Computed values

## tetragonal La2Rh4Bi3Sb (space group P-4m2), 121Sb Mössbauer effect
r2SCAN results
isomeric shift of Sb referred to InSb: 1.16 mm/s
antimony nuclear quadrupole coupling e²Qq: 5.03 mm/s
zz component of the Sb electric-field-gradient tensor in its principal axis system: -11.5 ×10²¹ V/m²
electric field gradient asymmetry η at the antimony nucleus: 0.00

## HfVSb (space group I4/mmm), 121Sb Mössbauer spectrum
r2SCAN results
isomeric shift of Sb referred to InSb: 2.82 mm/s
antimony nuclear quadrupole coupling e²Qq: -0.06 mm/s
zz component of the Sb electric-field-gradient tensor in its principal axis system: 0.142 ×10²¹ V/m²
electric field gradient asymmetry η at the antimony nucleus: 0.00